Computed values

Q: What does r2SCAN meta-GGA give for an O atom (bonded to 1 In and 3 Zn at 2.01 to 2.30 Å) in a-InGaZnO4 (quenched structure 7, no defects) (remark: such values missed their lab check; a learned potential made the glass)?
A: The ¹⁷O NMR quadrupolar coupling parameter C_Q is 2.95 MHz and the quadrupole asymmetry parameter η is 0.75.